DFT results

TiTa2NbCo8 [P3m1]
functional: GGA-PBE
density of states within about 0.4 eV of the Fermi level: 1.409 states/eV per atom
spin polarisation near the Fermi level: -7.70 %
largest spin moment on one atom: 0.591 μB